Computed values

| formula | case | theory | remark | maximum possible log10 k∞ at 200 °C, k∞ in s⁻¹ | maximum possible log10 k∞ at 300 °C, k∞ in s⁻¹ | maximum possible log10 k∞ at 400 °C, k∞ in s⁻¹ |
|---|---|---|---|---|---|---|
| gas-phase reaction GaMe2(Me-amd) → GaMe(Me-amd) + Me | Me-amd: N,N'-dimethylacetamidinato | a collision-limit estimate on CCSD(T)//PBE0-D3(BJ) | not checked against measurements | -17.5 | -11.2 | -6.8 |